Calculated properties

transition-state theory on PBEsol with r²SCAN+rVV10's prefactor gives a single palladium adatom at a close-packed step of Au(100) (remark: the same calculation in r2SCAN+rVV10 missed its lab check on barriers) an adatom jump rate per path on the terrace at 25 °C of 0.00011 s⁻¹, an adatom jump rate per path on the terrace at 100 °C of 0.23 s⁻¹, an adatom jump rate per path on the terrace at 250 °C of 1300 s⁻¹ and an adatom jump rate per path on the terrace at 400 °C of 160000 s⁻¹.
r²SCAN+rVV10 predicts that one Kr atom in amorphous Y2Si2O7 (at one cell's lowest site, centred 2.5 Å from the nearest atom of the undisturbed glass, closest contact Kr to O 2.76 Å, at rest) (remark: a learned potential made the glass) has a highest harmonic normal-mode frequency of the gas species with the glass network fixed of 150 1/cm, a harmonic vibrational frequency of the guest's 2nd highest mode with the glass atoms frozen of 130 1/cm and a rigid-host harmonic frequency ω of guest mode 3 (in descending order of frequency) of 70 1/cm.
rev-vdW-DF2 predicts that Me-amd adsorbed on Si-terminated NiSi2(111) precovered with 15.6 Si per nm² (1.15 nm² cell, Me-amd: N,N'-dimethylacetamidinate) (remark: this method missed its lab check on clean surfaces; the surface itself rearranges; the layer rearranges into a lower form than its reference) has a formation energy relative to CH4(g), NH3(g) and H2(g) of 2.72 eV.
DFT-HSE06 gives substitutional Pd on the Ti site (Pd_Ti) in antiferrodistortive SrTiO3 (charge -1, spin 1/2, about C1 symmetry, nucleus: O with 1 Ti at 1.88 Å, 1 Pd at 2.01 Å and 4 Sr at 2.67 to 2.86 Å, 2.01 Å from the atom with the most spin) (remark: some of the distortion may be the host's own) a PAW-sphere p spin population of the atom of 0.014 electrons.
r²SCAN+rVV10 on r²SCAN geometries gives an extra Nb atom in hydrogenated amorphous silicon nitride (SiN:H) with 20% H (charge +1, Fermi level at mid-gap, mean over cells' lowest sites) (remark: not checked against measurements; the glass is a bond-switching model) a dissolution energy relative to bulk Nb of 1.08 eV and an E_sol (ref. free Nb atom) of -5.68 eV.
r²SCAN+rVV10 predicts that the reaction Si-CH3 + CH3OH → Si-OCH3 + CH4 of one molecule with one Si-CH3 bond in Si30C10O55H30 model of organosilicate glass (SiCOH) with a methyl-to-silicon ratio of 1:3 (one representative 1.84 Å Si–C bond, first shell of attacked Si: 3 O + 1 C, of leaving C: 3 H + 1 Si at 109°, 111° and 112° from the bond, values for the reacted structure) (remark: the glass is a bond-switching model) has an internuclear distance r between the attacked silicon and the oxygen of the attacking molecule of 1.62 Å.
r²SCAN+rVV10 gives the polar Pca2₁ phase of Hf0.25Zr0.75O2 with 3.12 cat.% Ca and compensating vacancies on 1.56% of O sites (0 GPa, one Zr24Hf7CaO63 quasirandom supercell, spatially uniform +P to −P switching, tetragonal pathway) a transition-state volume per cation of 33.90 Å3 and a calculated VBM–CBM gap (at the transition state) of 4.3 eV.
transition-state theory on HSE06-D3(BJ)//r²SCAN+rVV10 with a CCSD(T) cluster correction predicts that the reaction O-Al(iBu)2* + H2O → O-Al(iBu)(OH)* + isobutane (co-reactant's ligand exchange; following O-H* + Al(iBu)3 → O-Al(iBu)2* + isobutane; the grafted Al is bonded to one O and one OH of the surface) on α-cristobalite SiO2(101) surface with 4.9 single silanol groups/nm² (slab area 1.63 nm² per cell) (remark: r2SCAN+rVV10 missed its lab check on barriers) has a log10 of the reaction rate per free site (s⁻¹) from the gas phase at 1 Torr and 200 °C of 2.2, a log10 of the reaction rate per free site (s⁻¹) from the gas phase at 1 Torr and 300 °C of 2.1, a log10 of the reaction rate per free site (s⁻¹) from the gas phase at 1 Torr and 400 °C of 2.0, a lg(k/s⁻¹) for passage over the barrier from the adsorbed state at 100 °C of 2.2, a lg(k/s⁻¹) for passage over the barrier from the adsorbed state at 200 °C of 4.3 and a lg(k/s⁻¹) for passage over the barrier from the adsorbed state at 300 °C of 5.7.
HSE06 ΔSCF on r²SCAN+rVV10 geometries predicts that a Co atom (in C12H10Co2O6; bonded to 6 C and Co) of reacted dicobalt hexacarbonyl tert-butylacetylene (rearranged) on pristine monoclinic ZrO2(-111) (0.75 nm⁻² coverage) (remark: its lab check passed, but had no case like this; its calibration, in a metal, may not carry over; other products may be lower; less sure for a transition metal in a compound) has a Co 2p3/2 core-level binding energy (CLBE, from the surface's pre-adsorption vacuum level, aligned to one measured peak) of 786.30 eV.
r²SCAN+rVV10 gives ZrO2:(Sc,W) in the polar Pca2₁ phase, on 12.5% and 6.25% of cation sites respectively (0 GPa, Zr26Sc4W2O64 quasirandom supercell, single configuration, single domain, 1-axis on the long axis, 3-axis on the polarization vector as defined from cubic fluorite) a clamped-ion piezoelectric constant e33 of 0.64 C/m², an internal-strain part of the piezoelectric stress constant e33 of -2.54 C/m² and an elastic constant C33 without internal-strain relaxation of 429 GPa.
DFT-HSE06 predicts that interstitial O near the interface of amorphous La2O3 on amorphous SiO2 (2.0 Å into the amorphous SiO2 from interface 1, bonded to 1 La + 1 O + 1 Si at charge 0, bonded to 2 Si at charge -2) (remark: one site in one model; a metastable level; includes a wider rearrangement of the stack; the defect moves or rebonds away from this site; its depth differs with its charge; this method missed its lab check; includes rebonding) has a vertical CTL (-1 → -2) referenced to the VBM of a-La2O3 of 3.97 eV, a Franck-Condon relaxation energy in charge state -2 after the vertical transition from -1 of 3.93 eV and a 1D configuration coordinate offset ΔQ, charge states -1/-2 of 23.5 amu^½ Å.
DFT-r2SCAN predicts that Hf interstitial in a-W2C (initial guess: largest voids, structure relaxed, mean across sites) (remark: a learned potential made the glass) has a Bader charge of Hf at the transition state of the easiest hop of 1.52 e, a VB(Hf) at the TS of the lowest-Ea hop of 12.7 Å3, a m_Hf at the transition state (TS) of the lowest-barrier hop of 0 Bohr magnetons and a dNN(Hf) at the saddle point of the lowest-barrier hop of 2.20 Å.
DFT-HSE06 gives C on Cd's site in zinc-blende CdTe [F-43m] (remark: spin-orbit coupling matters here, and is left out; a charge may not be stable) a charge-state transition level (1+/2+) referenced to the VBM of 0.45 eV, a charge-state transition level (1+/2+) under the CBM of 1.13 eV, a charge-state transition level (0/1+) referenced to the VBM of 0.66 eV and a charge-state transition level (0/1+) under the CBM of 0.91 eV.
transition-state theory on PBEsol with r²SCAN+rVV10's prefactor predicts that a single niobium atom on the (111) face of iridium (remark: the same calculation in r2SCAN+rVV10 missed its lab check on barriers) has a single-path hopping rate in the most favorable direction at 25 °C of 6400 s⁻¹, a single-path hopping rate in the most favorable direction at 100 °C of 360000 s⁻¹, a single-path hopping rate in the most favorable direction at 250 °C of 3.5e+07 s⁻¹ and a single-path hopping rate in the most favorable direction at 400 °C of 4.4e+08 s⁻¹.
r²SCAN on HSE06 geometries gives a C–Hf defect pair (C_Si–Hf_Si) in β-Si3N4 [P6_3/m] (charge -3, spin 1/2, about C1 symmetry, nucleus: Si with 4 N at 1.70 to 1.74 Å, 2.6 Å from the atom with the most spin) a spin-up minus spin-down electron count in the atom's Voronoi cell of 0.021 electrons.
r²SCAN ΔSCF on HSE06 geometries predicts that a Si atom (bonded to 2 O at 1.63 to 1.69 Å and 1 C at 2.15 Å; 2.6 Å from the defect's centre; 1.5 Å into the amorphous SiO2 from the interface) at interstitial C (charge 0; 0.9 Å into the 4H-SiC from the interface) in a stack of SiO2/4H-SiC(1-100) stack (remark: atoms' shifts narrowly missed their lab check; one small model of the interface; includes a wider rearrangement of the stack; atoms move off their sites; the frozen core made Si's shifts 12% too large in test molecules) has a Si 2p core-level shift relative to the same atom in the defect-free structure of -0.67 eV.
RPBE on r²SCAN geometries predicts that substitutional Sb on the Ta site in amorphous Ta4N (arithmetic mean over sites) (remark: not checked against measurements; a learned potential made the glass) has a formation energy of the substitutional atom, bulk Sb and Ta references of 1.40 eV.
DFT-r2SCAN gives B substituting for Si at the Σ3 (112)[1-10] symmetric tilt grain boundary in diamond-cubic Si (substituting at Si site lying 3.8 Å from the boundary plane, total charge 0, one solute atom per 1.45 nm²) (remark: not checked against measurements; its zero is rough, as the thin grains aren't like the bulk; a carrier is delocalized, so it depends on the cell's size) a dopant or impurity segregation energy, bulk Si substitutional site as zero (negative if trapped) of 0.01 eV.
harmonic transition-state theory on optB88-vdW//rev-vdW-DF2 predicts that SiH3Cl* → SiH2Cl* + H* on Si-terminated PtSi(011) (b < a < c) with 15.8 Si nm⁻² preadsorbed (cell cross-section 1.58 nm^2) (remark: the same calculation in rev-vdW-DF2 missed its lab check on clean surfaces' barriers; the surface itself rearranges; the layer rearranges into a lower form than its reference; an adsorbed state may be short-lived; the search may have missed a lower arrangement of the layer) has a log10 of the reverse rate constant in s⁻¹ at 300 °C, per site at unit coverages of -5.0.
DFT-r2SCAN gives a B–Li defect pair (B_Ge–Li_i) in Ge (at the measured lattice, charge 0, C3v symmetry, atom: the defect's B, with 4 Ge and 1 Li as neighbours) (remark: may depend on the cell's size and k-points) an ωE (stiffest axis, all other atoms clamped) of 548 1/cm, a single-atom vibrational frequency along the axis of intermediate stiffness with all other atoms frozen of 473 1/cm and a ν̃_E (softest axis, all other atoms fixed) of 473 1/cm.
PBEsol on r²SCAN geometries predicts that Re migration by the interstitial mechanism in MoC [P-6m2] (remark: not checked against measurements) has an in-plane migration barrier, (001) plane of 2.87 eV, an upper bound on the migration barrier for three-dimensional diffusion of 4.09 eV, a transition-state solution energy of Re, highest saddle, vs. elemental bulk Re of 11.89 eV, a ΔE (true interstitial − most stable form, on a host atom's site) of 0.27 eV and an Em for the direct interstitial mechanism, solute never residing on a host site of 2.61 eV.
DFT-r2SCAN predicts that an In atom (bonded to 5 O; to 6 O without the defect; 2.54 Å from the defect) at interstitial H (charge +1; as a hydroxyl; nearest metals In at 2.5 Å, Ga at 2.6 Å, In at 2.6 Å, Ga at 2.8 Å and In at 2.8 Å) in a-InGaO (In:Ga = 2:1) (remark: such values missed their lab check, which had only other elements; a learned potential made the glass) has a nuclear quadrupole interaction constant C_Q(¹¹⁵In) of -200 MHz and an electric field gradient asymmetry parameter of 0.49.
DFT-r2SCAN gives CuAl2 [I4/mcm] (C16-type structure, fully relaxed shear deformation in the (110)[001] system) (remark: past the first instability in r2SCAN) a change in volume when sheared to 24.5% strain of 3.0 %.
DFT-PBEsol predicts that an α-In2Se3-type monolayer of Al2Te3 (in a form that is polar, but stacked as AbBaC, on its own relaxed lattice) (remark: not checked against measurements; the gap closes away from the polar form, so it's sensitive to the k-mesh) has an E − E_polar of 6.79 meV per 5-atom cell.